Calculated properties

compound; space group; functional; 450 nm reflectance [%]; 550 nm reflectance [%]; 633 nm reflectance [%]; 650 nm reflectance [%]
Bi₂AuAgSr₂; P6̄m2; r2SCAN+rVV10; 55; 56; 53; 51
Hf₆Ge₂B; P6̄2m; r2SCAN; 50; 57; 56; 55